Calculations on Pd4Al3Ge [R3] with DFT (r2SCAN) yield a calculated band-gap energy of 0.00 eV. With DFT-PBEsol, we obtain for a neutral Pd vacancy in pyrite PdSe2 (supercell size: 24 atoms, chemical potential limit: Pd-rich) a ΔEf of 0.85 eV. Calculations on GaInO3 [Cm] with DFT-PBEsol yield a calculated widest band gap in the vicinity of the Fermi level of 1.189 eV and a calculated occupied-unoccupied gap of 1.189 eV. In the lab, GaInO3 (β-Ga2O3 type, C2/m) shows a band gap of 3.3 eV (approximate). Calculations on a 2D sheet of BrGeI [P3m1] (thickness of 3 layers) with DFT (LDA) yield a calculated band-gap energy of 1.42 eV.